At the PBEsol+SOC level, CoCu3Al (I4mm) shows a DOS near E_F (about ±0.2 eV) of 0.762 states/eV per atom, a maximum spin magnetic moment on a single atom of 1.266 Bohr magnetons and a maximum magnitude of the site-projected orbital moment of 0.098 Bohr magnetons.
According to optB88-vdW, SrMg2Au2Pb2 (R-3m) has a DOS near E_F (about ±0.2 eV) of 0.309 states/eV per atom.
According to r²SCAN, Ta2V3W (R-3m) (biaxially strained by +2% in the (11-20) plane, cell otherwise fixed) (remark: doubtful: the average over energy may be far from the value at the Fermi level itself, and can even change the other way) has a DOS near E_F (about ±0.2 eV) of 0.559 states/eV per atom.
According to v2-sregTM, Au2GaSb2 (Cmc21) has a DOS near E_F (about ±0.2 eV) of 0.412 states/eV per atom.
At the mTASK level, GdTiO3 (P63/mmc) (remark: doubtful) shows a DOS near E_F (about ±0.2 eV) of 0.483 states/eV per atom, a DOS spin polarization near E_F of -100 % and a maximum spin magnetic moment on a single atom of 6.749 Bohr magnetons.
According to LDA, V3NiN (Pm-3m) (using the V3PtN cell parameters) has a DOS near E_F (about ±0.2 eV) of 1.011 states/eV per atom and a maximum spin magnetic moment on a single atom of 0.000 Bohr magnetons.
At the PBEsol level, CeCuIn2 (Cmcm) (remark: doubtful: the average over energy may be far from the value at the Fermi level itself, and can even change the other way) shows a DOS near E_F (about ±0.2 eV) of 2.951 states/eV per atom.
At the LDA level, Nb3Co2NiSi3 (P3m1) (uniaxially strained by +2% along [0001], zero transverse strain) shows a DOS near E_F (about ±0.2 eV) of 0.419 states/eV per atom.